{"formula": "Mg4 Pt1 Zn3", "sg": "P4/mmm", "xc": "r2SCAN", "remark": "elastically unstable", "crystal density [g cm⁻³]": 6.02}